Computed values

Calculations on (Mg, Sn)-codoped w-AlN with Mg on 25% and Sn on 25% of cation sites (zero pressure, one Al24Mg12Sn12N48 SQS) with HSE06 yield an ε⊥^S (static, E ⊥ c) of 8.94 and a c-axis static dielectric constant, strain-clamped of 10.51.
With r²SCAN, we obtain for Si migration by the vacancy mechanism in ZrN (Fm-3m) (on Zr's site, paired with a vacancy of Zr, rich limits set by the pure elements or spontaneous vacancies, ignoring other compounds) (remark: this method missed its lab check; diffusion in real samples may be far faster) an Ea for diffusion, equilibrium cv, Zr-rich of 5.50 eV and an Ea for diffusion, equilibrium cv, N-rich of 3.28 eV.
With r²SCAN, we obtain for a near-interface O vacancy with 2 incorporated H atoms in an amorphous Al2O3/bixbyite In2O3(001) stack (distance to interface 1: 4.7 Å, bixbyite In2O3 side) (remark: one site in one model; shallow levels aren't counted; the passivant doesn't stay bonded at the defect) a stable charge state with the Fermi level at the valence band maximum of bixbyite In2O3 of 4 e and a lowest-energy charge state when the Fermi level lies at the conduction band edge of bixbyite In2O3 of 2 e.
With HSE06, we obtain for In4LaNi (Cmcm, orthorhombic) (r²SCAN geometry, a < c < b setting) a Sharvin conductance per unit area through the (111) plane of 0.418 ×10¹⁵ S/m².
Calculations on S substituting for one Al atom at a depth of 4.2 Å in Al/Ni-terminated NiAl(110) with RPBE on rescaled rev-vdW-DF2 geometries (remark: the same calculation in rev-vdW-DF2 missed its lab check on pure metals) yield a substitution energy of S for Al (S referenced to gas-phase H2S minus H2, Al to solid Al) of 2.84 eV.
With LAK on r²SCAN geometries, we obtain for an O atom (bonded to 3 In; 2.77 Å from the defect) at an O vacancy holding two H (charge 0; as two H on metals; the missing O was bonded to 4 In; nearest metals In at 2.1 Å, In at 2.4 Å, In at 2.7 Å, In at 2.8 Å and In at 3.5 Å) in glassy In2O3 (remark: such values missed their lab check; a learned potential made the glass; includes a lasting rearrangement of the glass) a C_Q(¹⁷O) of 3.94 MHz.
With r²SCAN, we obtain for Au on N's site in TiAlN2 (I41/amd) (an ordered alloy) an Au Bader charge of -1.31 e, an Au site moment, m(Au) of 0.0 Bohr magnetons, a defect relaxation volume of 19.2 Å3, a nearest Au–Al separation of 2.30 Å, a nearest Au–Ti separation of 2.35 Å and a nearest Au–N separation of 2.87 Å.
With r²SCAN+rVV10, we obtain for α-PbO2-type TiO2 with 1 Ga for Ti and 1 Cl for O in 8 formula units (lowest arrangement found, stress-free, space group P1) (remark: not checked against measurements; the α-PbO2-type cell's phonons weren't tested) a smallest unit cell dimension of 4.610 Å, a middle lattice parameter of 4.945 Å, a largest lattice constant of 5.607 Å, a volume per formula unit of 31.90 Å3 and a largest atomic shift from an ideal position of 0.35 Å.